Simulation summary

Within Boltzmann equation in r2SCAN, with K's mass set to 132.9, K2Sb4O11 (C2/m) (temperature: 300, mass of: K, mass: 132.9) is found to have an off-diagonal share of the phonon thermal conductivity at 300 K from r2SCAN Boltzmann transport with one atomic species assigned a different mass of 28.72 %, a r2SCAN BTE 4ph share of heat-carrying phonon scattering at T = 300 K with mass substitution on one element of 15.1 %, a κ-weighted median phonon MFP at 300 K with mass substitution on one element (Boltzmann transport, r2SCAN meta-GGA) of 2.7 nm, a lattice thermal conductivity along the a axis at 300 K from the Boltzmann transport equation in r2SCAN with the atomic mass of one element changed of 0.85 W/mK, a κ_l,b (300 K, BTE, r2SCAN, mass substitution on one element) of 1.34 W/mK and a r²SCAN Boltzmann transport lattice thermal conductivity κ_lat along c at 300 K with an artificial mass for one element of 1.26 W/mK. Ti4SiN2 (Cmcm) was studied in DFT-r2SCAN, where its electrical resistivity of a square nanowire 8 nm wide at 300 K (r2SCAN, with any SOC correction) equals 37.1 μΩ cm, its Drude relaxation time at 300 K (r2SCAN, with any spin-orbit correction) equals 11.2 fs, its electron-phonon resistivity at 77 K in the Ziman approximation equals 3.74 μΩ cm, its ω_p (r2SCAN + SOC correction, if any) equals 3.04 eV, its temperature coefficient of the phonon-limited resistivity at 300 K (r2SCAN, with any spin-orbit correction) equals 0.433 % per K and its ratio of worst-direction to best-direction resistivity in r2SCAN, after any SOC correction equals 3.40. Mg6Se5S (C2/m) was studied in DFT-r2SCAN, where its κ_lat along the a axis at 300 K from the phonon Boltzmann equation in r2SCAN equals 5.33 W/mK, its κ_ph(300 K) parallel to b from the Peierls–Boltzmann equation at the r²SCAN level equals 4.13 W/mK, its κ_ph ∥ c (300 K, BTE, r2SCAN) equals 5.15 W/mK, its cutoff MFP giving half of the total lattice thermal conductivity at 300 K by the BTE with the r2SCAN meta-GGA equals 42.1 nm, its average lattice thermal conductivity κ_L at 300 K without isotope scattering (Boltzmann transport equation, r2SCAN) equals 4.87 W/mK and its four-phonon contribution to the total scattering rate of heat-carrying phonons at 300 K (r2SCAN) equals 10.5 %. Within DFT-r2SCAN, Cu3NbTe3S (R3m) is found to have a κ_lat along the a axis at 300 K from the phonon Boltzmann equation in r2SCAN of 5.51 W/mK, a κ_ph(300 K) parallel to b from the Peierls–Boltzmann equation at the r²SCAN level of 5.51 W/mK, a κ_ph ∥ c (300 K, BTE, r2SCAN) of 5.48 W/mK, a cutoff MFP giving half of the total lattice thermal conductivity at 300 K by the BTE with the r2SCAN meta-GGA of 81.4 nm, an average lattice thermal conductivity κ_L at 300 K without isotope scattering (Boltzmann transport equation, r2SCAN) of 5.63 W/mK and a 4-phonon to total scattering rate ratio for heat-carrying modes (phonon BTE, r2SCAN, 300 K) of 10.3 %. SrAg2Au4 (I4/mmm) was studied in DFT-r2SCAN, where its shear modulus equals 25 GPa and its Young's modulus equals 68 GPa. Within DFT-r2SCAN, a (110)-oriented surface of alpha-Mg2C3 is found to have a specific surface energy of 0.98 J m-2. Within DFT-r2SCAN, Hf2Pd3Zn (P4mm) is found to have a net spin moment of 0.00 μ_B/atom. LuCuAs2 (P4/nmm) was studied in DFT-PBEsol, where its resistivity ρ at 300 K equals 17.5 μΩ cm. A (113)-oriented surface of Pr3Sn5 (Cmcm) was studied in DFT-r2SCAN, where its electron work function equals 3.64 eV. Within phonons alone in r2SCAN, at 300 K, Cu7Al (Fm-3m) is found to have an electron mean free path λ at 300 K (r2SCAN, with any SOC correction) of 24.3 nm and an intrinsic (phonon-limited) resistivity ρ at 300 K of 3.53 μΩ cm. Within DFT-r2SCAN, the (01-12) surface of Sr3Ga2O6 (R-3m) (remark: perhaps lowered by a distortion) is found to have a specific surface energy of 1.01 J m-2. Within DFT-HSE06, Tl2Ti2O5 (C2/m) is found to have an average volume per atom of 16.4 A^3/atom. Within DFT-r2SCAN, RbAlP (C2/m) is found to have a net spin moment of 0.00 μ_B/atom. Fe7Ir (Im-3m) was studied in time-dependent r2SCAN, where its energy loss at the strongest EEL peak by time-dependent density functional theory equals 25.4 eV. Within G0W0 from r2SCAN, Zr2V3Ni (P63/mmc) is found to have an excited-electron lifetime at 2 eV from one-shot GW of 4.7 fs, a hot-electron inelastic mean free path at 2 eV calculated with G0W0 of 0.6 nm, a hot-electron inelastic mean free path at 5 eV calculated with G0W0 of 0.3 nm, a G0W0 hole lifetime at 2 eV of 4.1 fs and a hole λ_inel (2 eV, G₀W₀) of 0.5 nm. ordered Ga0.2Al0.8Sb (Imm2) was studied in DFT-r2SCAN, where its r2SCAN-BTE phonon thermal conductivity at 300 K, maximised over all directions equals 43.37 W/mK and its κ_L(isotopically pure)/κ_L(natural) − 1 (r2SCAN, 300 K) equals 2.22 %. Mg3NiRh2 (Cmmm) was studied in DFT-PBEsol, where its bulk modulus B_0 equals 118 GPa. In experiments on NbB (Cmcm), the superconducting temperature is 8.25 K (B_f, low-temperature modification). Within isotropic Eliashberg theory in r2SCAN, CrB-type NbB is found to have a T_c (iso. Eliashberg, r2SCAN) of 0.0 K. BaTi5O11 (P21/c) was studied in DFT-r2SCAN, where its shear modulus equals 71 GPa and its Young's modulus equals 183 GPa. Within DFT-r2SCAN, a (310)-oriented surface of Hf2Pd (I4/mcm) is found to have an electron work function of 3.82 eV. A (001)-oriented surface of CsRb2LuTe3 (C2/m) was studied in DFT-r2SCAN, where its specific surface energy equals 0.21 J m-2. Within DFT-HSE06, HfV2O6 (P42/mnm) is found to have a net spin moment of 0.22 μ_B/atom. K2CdO2 (Pbcn) was studied in DFT-r2SCAN, where its ρ_calc equals 3.88 g/cm^3, its energy relative to the most stable decomposition products equals -22 meV atom⁻¹ and its cohesive energy per atom equals 2.99 eV per atom. K2Ga2Sb2O7 (P-3) was studied in DFT-r2SCAN, where its ρ_calc equals 4.05 g/cm^3, its energy relative to the most stable decomposition products equals -29 meV atom⁻¹ and its cohesive energy per atom equals 4.34 eV per atom.